optB88-vdW//r2SCAN+rVV10 run on amorphous HfO2 with 6.7 OH per nm², tetrakis(dimethylamido)hafnium adsorbed on a full inhibitor layer of bis(dimethylamino)dimethylsilane (bound by SiMe2(NMe2)2 + H* → SiC4H12N* + C2H7N; 1.7 per nm²), less one molecule per cell,, 1.19 nm² cell (remark: not checked against measurements; one patch of a glass that a learned potential made) finished: molecular adsorption energy (negative if bound) = -1.71 eV
HSE06-D3(BJ)//r2SCAN+rVV10 run on amorphous Si₃N₄ surface with 4.3 NH₂ nm⁻² and 4.3 NH nm⁻², tetrakis(dimethylamido)hafnium adsorbed on a full inhibitor layer of pivalic acid (bound by tBuCOOH + NH2* → C5H9O2* + NH3; 3.4 per nm²), less one molecule per cell,, 1.16 nm² supercell (remark: not checked against measurements; one patch of a glass that a learned potential made; the slab has a lower form) finished: molecular adsorption energy (negative if bound) = -0.83 eV
r2SCAN+rVV10 run on a-SiO₂ with a surface OH coverage of 4.1 per nm², bis(acetylacetonato)dicarbonylruthenium adsorbed on a full inhibitor layer of acetic acid (bound by AcOH + OH* → C2H3O2* + H2O; 3.4 per nm²), 1.45 nm² supercell (remark: not checked against measurements; crowded by its periodic images; one patch of a glass that a learned potential made; the slab has a lower form) finished: molecular adsorption energy (negative if bound) = -1.06 eV
RPBE//r2SCAN+rVV10 run on bare (110) face of molybdenum, benzoic acid adsorbed, 1.12 nm² supercell (remark: not checked against measurements) finished: molecular adsorption energy (negative if bound) = -1.50 eV
optB88-vdW//r2SCAN+rVV10 run on bare (110) face of tungsten, trimethylaluminium adsorbed on a full inhibitor layer of (dimethylamino)trimethylsilane (bound by SiMe3(NMe2) → SiC5H14N* + ½ H2; 2.0 per nm²), less one molecule per cell,, 1.48 nm² supercell (remark: not checked against measurements) finished: molecular adsorption energy (negative if bound) = -1.82 eV
r2SCAN+rVV10 run on a-Al₂O₃ with a surface OH coverage of 7.2 per nm², MoO2Cl2 adsorbed on a full inhibitor layer of 1,2,4-triazole (bound by triazole + OH* → C2H2N3* + H2O; 2.7 per nm²), less one molecule per cell,, 1.11 nm² supercell (remark: not checked against measurements; one patch of a glass that a learned potential made; the slab has a lower form) finished: molecular adsorption energy (negative if bound) = -1.43 eV
RPBE//r2SCAN+rVV10 run on bare Ru(0001), H2 adsorbed on a full inhibitor layer of aniline (bound by aniline → C6H6N* + ½ H2; 1.9 per nm²), 1.57 nm² cell (remark: r2SCAN+rVV10 missed its lab check on layers' densities and losses) finished: molecular adsorption energy (negative if bound) = -0.04 eV
rev-vdW-DF2//r2SCAN+rVV10 run on pristine C54-TiSi₂(001), acetylacetone (enol) adsorbed, 1.57 nm² supercell (remark: not checked against measurements; the slab has a lower form) finished: molecular adsorption energy (negative if bound) = -2.29 eV
rev-vdW-DF2//r2SCAN+rVV10 run on (0001) face of 4H-SiC with a single hydrogen atom on every outermost silicon, RuO4 adsorbed, 0.98 nm² supercell (remark: not checked against measurements; on the hexagonally stacked one of this polytype's two terraces) finished: molecular adsorption energy (negative if bound) = -0.24 eV
HSE06-D3(BJ)//r2SCAN+rVV10 run on Si(100)-(2×1):H with one H per dimer atom, MoO2Br2 adsorbed, 1.18 nm² supercell (remark: not checked against measurements) finished: molecular adsorption energy (negative if bound) = -0.72 eV
r2SCAN+rVV10 run on TiN(111) covered by a complete O layer continuing the N sublattice, with H on one third of the O atoms, HfCl4 adsorbed on a full inhibitor layer of trimethoxy(propyl)silane (bound by Si(nPr)(OMe)3 + H* → SiC5H13O2* + CH4O; 1.8 per nm²), 1.62 nm² supercell (remark: not checked against measurements) finished: molecular adsorption energy (negative if bound) = -0.62 eV
optB88-vdW//r2SCAN+rVV10 run on a-Ta₂O₅ with a surface OH coverage of 4.7 per nm², tetrakis(dimethylamido)hafnium adsorbed on a full inhibitor layer of aniline (bound by aniline + OH* → C6H6N* + H2O; 3.9 per nm²), 1.27 nm² supercell (remark: not checked against measurements; one patch of a glass that a learned potential made; the slab has a lower form) finished: molecular adsorption energy (negative if bound) = -1.00 eV
optB88-vdW//r2SCAN+rVV10 run on bare (111) face of copper, HfI4 adsorbed on a full inhibitor layer of acetylacetone (enol) (bound by Hacac → C5H7O2* + ½ H2; 2.7 per nm²), 1.48 nm² supercell (remark: not checked against measurements; it binds more strongly between the inhibitors) finished: molecular adsorption energy (negative if bound) = -0.64 eV
HSE06-D3(BJ)//r2SCAN+rVV10 run on hydroxylated m-ZrO₂(1̄11) surface (4.5 bridging OH/nm²), MoCl5 adsorbed on a full inhibitor layer of acetic acid (bound by AcOH + OH* → C2H3O2* + H2O; 4.5 per nm²), less one molecule per cell,, 1.33 nm² supercell (remark: not checked against measurements) finished: molecular adsorption energy (negative if bound) = -1.20 eV
HSE06-D3(BJ)//r2SCAN+rVV10 run on amorphous WO3 with 4.1 OH per nm² (a model of tungsten's native oxide), MoOF4 adsorbed, 1.46 nm² cell (remark: not checked against measurements; one patch of a glass that a learned potential made) finished: molecular adsorption energy (negative if bound) = -1.00 eV
rev-vdW-DF2//r2SCAN+rVV10 run on hydroxylated rutile SnO2(110), with 4.7 terminal OH and 4.7 bridging OH per nm², butanethiol adsorbed, 1.29 nm² supercell (remark: not checked against measurements; sensitive to the slab's thickness) finished: molecular adsorption energy (negative if bound) = -0.60 eV